Crystal & System & Functional & Remark & κL at 300 K with 1 × 10²¹ defects/cm³ [W m-1 K-1] \\
\hline
4H-SiC & Pt_Si, polytype 4H, Si h-site, defect charge -1, spin 2S = 3, no carrier-phonon scattering, orientational average & PBEsol (partly with r2SCAN force constants) + T-matrix and Boltzmann transport & the same calculation in r2SCAN missed its lab check on dopants that give free carriers; the defect's scattering is probably a little low; leaves out scattering by the defect's spin or reorientation; rough, as it's largely extrapolated to long waves; from a small supercell, whose images affect the defect strongly & 33.5 \\